{"compound": "magnesium titanate", "space_group": "R-3, No. 148", "system": "R-3 site ordering, fraction of unlike pairs = 62%", "method": "WC", "remark": "doubtful: it includes the strain energy of another functional's geometry", "energy relative to the R-3 ordering with 25% unlike pairs [meV/atom]": 93.78}